Q: What does r2SCAN meta-GGA give for the Si-Cl pair (Si on Ru's site and Cl off-centre on a vacant Ru site) in Ru (space group P63/mmc) (96-site supercell, 3.21 Å apart, on lattice sites 2.71 Å apart, sharing no host neighbours, Cl beside 4 Ru)?
A: The d<sub>min</sub>(Cl-Ru) is 2.35 Å and the offset Δr(Cl) from the lattice site is 0.54 Å.